r²SCAN gives the (01-12) neodymium oxide surface (space group R-3c) (remark: on (01−12), C next to Nd, H to O) a r2SCAN energy of CH4 fragments coadsorbed on neighboring sites of 0.40 eV.
r²SCAN gives MgK2SiO4 (space group Pca21) a volume per atom of 15 A^3/atom.
r²SCAN predicts that the (0001) Nb2Hf3Si3 surface (space group P63/mcm) has a γ_surf of 2.2 J/m².
r2SCAN+rVV10 gives the (10-12) thallium(I) oxide surface (space group P63/mmc) a γ_surf of 0.4 J/m².
a learned potential, harmonic, on a structure that the potential relaxed and DFT didn't gives Dion–Jacobson layered perovskite Nb3Ba2CsO10 a lowest Γ-point optical phonon frequency from a machine-learned potential (negative if imaginary) of 22 cm-1, an ω_max(Γ) (MLIP, no LO-TO splitting) of 957 cm-1, a lowest phonon frequency at cell-doubling wavevectors from a machine-learning potential (negative if imaginary) of -55 cm-1, a wavenumber of the largest imaginary mode from a machine-learned force field (written as negative, 0 if absent) of -55 cm-1 and a highest phonon wavenumber calculated with a machine-learning force field of 957 cm-1.
r2SCAN+rVV10 gives B2AsP (space group P-4m2) a volume per atom of 13 A^3/atom.
r²SCAN predicts that WYC2 (space group Pnma) has a magnetic moment of 0.0 μB/atom.
r2SCAN+rVV10 predicts that BiBa2KI2 (space group P-3m1) has a mass density of 4.75 g/cc, an energy above the convex hull of competing phases of 1 meV atom⁻¹ and an atomisation energy per atom of 3.42 eV/atom.
r2SCAN+rVV10 predicts that the (01-15) GaMgSbTe surface (space group R3m) (remark: may be polar) has a γ_surf of 0.7 J/m².
r2SCAN+rVV10 gives CdCaSe2 (space group R-3m) a B_0 of 63 GPa.
r²SCAN predicts that SnNi2 (space group P63/mmc) has a volume per atom of 14 A^3/atom.
r²SCAN gives AlY2Si (space group P21/m) a magnetic moment of 0.0 μB/atom.
r²SCAN predicts that the (211) surface of Ti2Fe4AlSb (space group P4/mmm) (no spin) has a γ_surf of 2.9 J/m².
r2SCAN+U gives NaCrGe2O6 (space group C2/c) a B_0 of 100 GPa.
B3LYP predicts that Pt7YO15F (space group R3) has a calculated electronic band gap of 0.8 eV.
r²SCAN gives CsSc4As2Te3 (space group P-6m2) a magnetic moment of 0.0 μB/atom.
r2SCAN+rVV10 gives the (211) Th2Ac2O7 surface (space group Fd-3m) a γ_surf of 1.6 J/m².
r²SCAN predicts that CoNi3La8O16 (space group C2/m) (remark: the magnetic order is undecided) has a magnetic moment of 0.0 μB/atom.
HSE06 gives FeRb8Sb7S16 (space group C2) a calculated band gap including spin-orbit coupling of 2.04 eV.
r²SCAN predicts that Mo4InB4 (space group Pmmn) has a magnetic moment of 0.0 μB/atom.
HSE06 gives NaSn8Ge22MoTe32 (space group Cm) a calculated electronic band gap of 0.0 eV.
r2SCAN+rVV10 predicts that the (0001) Hf2CBi2 surface (space group R-3m) has a γ_surf of 0.2 J/m².
r²SCAN predicts that Sc2YSrSi2S2 (space group Pmmn) has a magnetic moment of 0.0 μB/atom.
r²SCAN predicts that the (001) AlGaMg surface (space group Pnma) has a vacuum work function of 3.9 eV.
derived from r2SCAN, and from the RPA on the lowest face (on RPBE's orbitals, with r2SCAN's relaxation) gives TaHfSi (space group I4/mmm) a shear modulus times atomic spacing, normalized by the random-phase approximation (RPA) surface energy of 8.6.
HSE06 gives ZrThO4 (space group C2/c) a calculated E_g^dir of 6.16 eV.
r²SCAN gives Ir3RhGe4 (space group Pm) a magnetic moment of 0.0 μB/atom.
r²SCAN gives GdTi4C2O4 (space group Cmcm) a volume per atom of 11 A^3/atom.
r²SCAN gives W3HfScC5 (space group Pmn21) a formation energy from the elements of -0.5 eV/atom.
r²SCAN gives Zn17Ti15N32 (space group P1) (remark: the magnetic order is undecided) a maximum local magnetic moment of 0.33 μB, a saturation magnetic polarisation J_s of 0.03 T, a modulus of the electron spin polarization P(E_F) of 82 % and an energy of the lowest non-ferromagnetic order relative to the ferromagnetic state of 0.0 meV per magnetic atom.
PBEsol gives Nb4Zr4Si8Sb4Se3S (space group P4mm) a formation energy from the elements of -0.9 eV/atom.
PBEsol predicts that Mo14Rb4N21 (space group P-6) has a mass density of 6.70 g/cc, an energy above the convex hull of competing phases of 40 meV atom⁻¹ and a N(E_F) of 0.43 per eV per atom.